Simulation summary

According to r2SCAN, CrNi7 in P-6m2 has a states at the Fermi level per eV per atom of its element (Cr 3d) of 1.35 and a states at the Fermi level per eV per atom of its element (Ni 3d) of 1.26.